product complex of the gas-phase Cl/acac exchange between Co(acac)2 and BCl3, giving Co(acac)Cl + BCl2OC(CH3)(CHC(CH3)(O)), quartet; acac: acetylacetonate by ωB97X-D3(BJ) => molar entropy at 298 K and 1 bar referenced to the isolated reactants -168.5 J/(mol K), bond length d_Co–Cl of the additional bond between the two reacting species 2.41 Å, MBO of the extra Co–Cl bond between the two reactants 0.43, Σq_Hirshfeld (atoms of reactant 1) 0.40 e, total spin population on the atoms of the first reactant 2.85
reactant-side complex (gas-phase oxidative addition, PtCl2(CO) + H2S → PtH(SH)Cl2(CO)), multiplicity: singlet by ωB97X-D3(BJ) => molar entropy at 298 K and 1 bar referenced to the isolated reactants -147.2 J/(mol K), Σq_Hirshfeld (atoms of reactant 1) -0.30 e
complex of Zr(N(CH3)2)3(NH2NH) with HN(CH3)2 formed in the gas-phase protolysis of Zr(N(CH3)2)4 by N2H4, multiplicity: singlet by ωB97X-D3(BJ) => molar entropy at 298 K and 1 bar referenced to the isolated reactants -189.1 J/(mol K), Σq_Hirshfeld (atoms of reactant 1) 0.00 e
product complex of the gas-phase reaction Hf(CH3)2Cp2 + Si(NH2)4 → Hf(CH3)2(NH2)Cp + Si(NH2)3(cyclo[CHCHCHCHCH]), singlet; second reactant: a molecular model of an amino group; surface modeled: silicon nitride by ωB97X-D3(BJ) => molar entropy at 298 K and 1 bar referenced to the isolated reactants -154.4 J/(mol K), bond length d_Hf–N of the additional bond between the two reacting species 2.47 Å, MBO of the extra Hf–N bond between the two reactants 0.35, Σq_Hirshfeld (atoms of reactant 1) -0.08 e
RC of the gas-phase protolysis Ni(acac)2 + CH3CH(CH3)OH -> Ni(CH3CH(CH3)O)(acac) + Hacac, triplet; Hacac: acetylacetone (enol), acac: acetylacetonate by ωB97X-D3(BJ) (ωB97X-V for some structures) (remark: a ground state's spin is unsure) => molar entropy at 298 K and 1 bar referenced to the isolated reactants -188.0 J/(mol K)
product complex of the gas-phase ligand exchange Rh(C2H4)2(acac) + AlCl3 → Rh(C2H4)2Cl + Al(acac)Cl2, singlet; acac: acetylacetonate by ωB97X-D3(BJ) => molar entropy at 298 K and 1 bar referenced to the isolated reactants -166.3 J/(mol K), bond length d_Rh–Cl of the additional bond between the two reacting species 2.40 Å, MBO of the extra Rh–Cl bond between the two reactants 0.49, Σq_Hirshfeld (atoms of reactant 1) 0.19 e
the reactant complex of the gas-phase oxidative addition Mo(C6H6)(CO)2 + CH3CH2I → Mo(C2H5)(C6H6)I(CO)2, singlet by ωB97X-D3(BJ) => molar entropy at 298 K and 1 bar referenced to the isolated reactants -172.1 J/(mol K), Σq_Hirshfeld (atoms of reactant 1) -0.18 e
gas-phase adduct of AlCl3 with CH3SH preceding protonolysis to Al(CH3S)Cl2 and HCl, multiplicity: singlet by ωB97X-D3(BJ) => molar entropy at 298 K and 1 bar referenced to the isolated reactants -147.8 J/(mol K), Σq_Hirshfeld (atoms of reactant 1) -0.35 e